DFT results

formula	space group	functional	result
tetragonal YPd4As2	#136	DFT (r2SCAN)	electric field gradient Vzz at Y -4.04 ×10²¹ V/m²; EFG asymmetry parameter η at the Y site 0.09; electric field gradient Vzz at As -9.00 ×10²¹ V/m²; EFG asymmetry parameter η at the As site 0.71; magnitude of e²qQ/h at the As site 67.7 MHz; frequency of the uppermost As NQR line 36.6 MHz
monoclinic YAgMo2O8	#12	DFT (r2SCAN)	electric field gradient Vzz at Ag -8.22 ×10²¹ V/m²; EFG asymmetry parameter η at the Ag site 0.16; electric field gradient Vzz at Y -5.62 ×10²¹ V/m²; EFG asymmetry parameter η at the Y site 0.32
monoclinic Sr2PuRuO6	#14	r2SCAN+U	electric field gradient Vzz at Sr -4.63 ×10²¹ V/m²; EFG asymmetry parameter η at the Sr site 0.25; magnitude of e²qQ/h at the Sr site 34.1 MHz; frequency of the uppermost Sr NQR line 5.66 MHz; electric field gradient Vzz at Ru 13.5 ×10²¹ V/m²; EFG asymmetry parameter η at the Ru site 0.20
cubic Rb2LiYF6	#225	DFT (r2SCAN)	electric field gradient Vzz at Rb 0.00 ×10²¹ V/m²; electric field gradient Vzz at Li 0.00 ×10²¹ V/m²; electric field gradient Vzz at Y 0.00 ×10²¹ V/m²; electric field gradient Vzz at F 1.27 ×10²¹ V/m²; EFG asymmetry parameter η at the F site 0.00